Calculated properties

RaCr2Bi2 (I4/mmm), +2% biaxial strain in the (110) plane | r2SCAN | theoretical VBM–CBM gap 0.00 eV
Mn2Rh3As (P-3m1) | PBEsol+SOC | theoretical VBM–CBM gap 0.00 eV
K2CdTiO4 (I-4), +3.38% shear strain between [001] and [110] | DD-RSH-CAM | theoretical VBM–CBM gap 6.38 eV
Cu2MgGeS2Te2 (C2) | HSE06 | theoretical VBM–CBM gap 1.41 eV